DFT results

Q: What does HSE give for a defect pair of an O substitutional on As and a Si substitutional on Ga in zinc-blende gallium arsenide [F-43m] (charge -1, spin 1/2, about Cs symmetry, nucleus: As with 4 Ga at 2.44 to 2.68 Å, 2.68 Å from the atom with the most spin, mean of 2 alike) (remark: this charge is never the stable one; the isotropic part lacks core polarization; in a test radical the isotropic part was over 25% off the all-electron value)?
A: The isotropic ⁷⁵As hyperfine coupling a is 299 MHz and the axial ⁷⁵As hyperfine coupling b (A∥ = a + 2b) is 11.2 MHz.